DFT results

[r2SCAN meta-GGA] cuprous hexafluoroantimonate (CuSbF6) in Fm-3m, neutral antisite copper on the antimony sublattice, 32-atom cell: mean outward displacement of first-shell atoms from the defect site = 0.212 Å, max. displacement of host atoms = 0.212 Å